{"formula": "C8H18Cd2Cl4N2O6", "sg": "P21/c", "xc": "r2SCAN+rVV10 shifted to the HSE06 gap", "real part of the refractive index for E ∥ b at 589 nm": 1.67, "index of refraction at 589 nm along a principal axis tilted 6° from a": 1.67, "refractive index (589 nm, nearly ⊥ ab plane)": 1.73}
{"formula": "Sr5Si2N6", "sg": "C2/c", "xc": "r2SCAN shifted to the HSE06 gap", "RI (λ = 589 nm, ⊥ ab plane)": 2.24, "refractive index na at 589 nm": 2.29, "real part of the refractive index for E ∥ b at 589 nm": 2.31}
{"formula": "TlMn(BO3)2", "sg": "P-1", "xc": "r2SCAN+U shifted to the HSE06 gap", "refractive index at 589 nm in a direction 56° from the b axis": 1.94, "refractive index (589 nm, 57° from c)": 2.09, "index of refraction at 589 nm along a principal axis tilted 20° from a": 2.27}
{"formula": "rubidium scandium selenide (RbScSe2)", "sg": "P63/mmc", "xc": "r2SCAN+rVV10 shifted to the HSE06 gap", "ordinary index no at 589 nm (E ⊥ c)": 2.64, "n (E ∥ c, λ = 589 nm)": 2.42}
{"formula": "IrSbSe4", "sg": "C2/m", "xc": "r2SCAN+rVV10 shifted to the HSE06 gap", "index of refraction at 589 nm along a principal axis tilted 15° from a": 3.17, "refractive index (589 nm, 13° from c)": 4.89, "real part of the refractive index for E ∥ b at 589 nm": 4.62}
{"formula": "thallium indium gallium chloride (TlInGa2Cl8)", "sg": "P-3", "xc": "r2SCAN+rVV10 shifted to the HSE06 gap", "ordinary index no at 589 nm (E ⊥ c)": 1.85, "n (E ∥ c, λ = 589 nm)": 1.89}
{"formula": "rubidium magnesium chromium chloride (RbMgCrCl6)", "sg": "P312", "xc": "r2SCAN+U+rVV10 shifted to the HSE06 gap", "ordinary index no at 589 nm (E ⊥ c)": 1.74, "n (E ∥ c, λ = 589 nm)": 1.72}
{"formula": "manganese tantalum fluoride (MnTa2F12)", "sg": "P-1", "xc": "r2SCAN+U+rVV10 shifted to the HSE06 gap", "refractive index (589 nm, 39° from c)": 1.55, "refractive index at 589 nm in a direction 22° from the b axis": 1.57, "index of refraction at 589 nm along a principal axis tilted 32° from a": 1.57}
{"formula": "lithium technetium oxide (Li5TcO5)", "sg": "C2/m", "xc": "r2SCAN shifted to the HSE06 gap", "refractive index na at 589 nm": 1.55, "refractive index (589 nm, nearly ⊥ ab plane)": 2.14, "index of refraction at 589 nm for light polarized almost perpendicular to the ac-plane": 2.38}
{"formula": "C9H8ClN9O6", "sg": "P-1", "xc": "r2SCAN+rVV10 shifted to the HSE06 gap", "refractive index (589 nm, 39° from c)": 1.69, "refractive index (589 nm, 52° from c)": 1.99, "refractive index at 589 nm in a direction 38° from the b axis": 2.56}
{"formula": "cadmium arsenide (CdAs2)", "sg": "P21/c", "xc": "r2SCAN+rVV10 shifted to the HSE06 gap", "n (E ∥ c, λ = 589 nm)": 3.47, "refractive index along a* (λ = 589 nm)": 3.78, "real part of the refractive index for E ∥ b at 589 nm": 3.88}
{"formula": "C4H5N5O4", "sg": "Pc", "xc": "r2SCAN+rVV10 shifted to the HSE06 gap", "refractive index (589 nm, 39° from c)": 1.52, "index of refraction at 589 nm along a principal axis tilted 48° from a": 2.20, "real part of the refractive index for E ∥ b at 589 nm": 2.76}